Calculations on Br5 Cs2 Ni1 (P4/mmm) with LDA+U yield a largest atomic spin magnetic moment of 1.327 μB. Calculations on K1 O1 S2 V2 (P4/mmm) ((001)-plane biaxial strain: +1.6%, cell clamped out of plane) with HSE03 yield a largest atomic spin magnetic moment of 1.796 μB. With rVV10, we obtain for Br4 Cd1 V1 (C2/m) (spiral magnetic structure, 120° turn angle) a largest atomic spin magnetic moment of 2.468 μB and a ΔE vs. the state converged from a ferromagnetic initial guess of -7.028 meV per V atom. Calculations on RbCoO6Cl (P312) with GGA-PBEsol yield a largest atomic spin magnetic moment of 0.597 μB. Calculations on Br2 Cr2 O1 S1 (Pmmn) (under 1 GPa) with LDA yield a largest atomic spin magnetic moment of 3.258 μB. With optB88-vdW, we obtain for Ag3 F7 V1 (Cm) a largest atomic spin magnetic moment of 0.962 μB. With GGA-PBEsol, we obtain for Cd1 F6 Mo1 (R-3) a largest atomic spin magnetic moment of 1.645 μB. Calculations on F6 Ge1 K2 Mn1 (R-3) (biaxially strained by +2% in the (0001) plane) with GGA-PBEsol yield a largest atomic spin magnetic moment of 4.509 μB, a strain energy of 3.157 meV per atom and an average of the two in-plane principal stresses (tension taken as positive) of 1.895 GPa.